Simulation summary

At the PBEsol level, B3N2P (I-4m2) (-2% biaxial strain in the (100) plane) shows a shear modulus (VRH average) of 266.8 GPa, a VRH Young's modulus of 621.8 GPa, an E(ε) − E(0) of 13.93 meV per atom, a half-trace of the in-plane stress tensor (compression negative) of -15.08 GPa and a Hill-averaged Poisson ratio of 0.165.